amorphous mixed oxide of indium, gallium and zinc in the atomic proportions 3:2:1, O atom (bonded to 1 In, 1 Ga and 1 Zn; 3.84 Å from the defect) at interstitial H (charge +1; as a hydroxyl; nearest metals Ga at 2.2 Å, Ga at 2.4 Å, Zn at 2.5 Å, In at 3.0 Å and In at 3.0 Å) / HSE06 on r²SCAN geometries (remark: such values missed their lab check; a learned potential made the glass) / ¹⁷O QCC (C_Q) 4.59 MHz